r2SCAN run on wurtzite ZnO (space group P63mc), interstitial Cu, charge +1 finished: Cu–Zn distance to the 2nd nearest Zn atom = 2.40 Å, k_stretch(Cu–Zn) for the 2nd closest Zn atom to Cu = 4.3 eV/Å²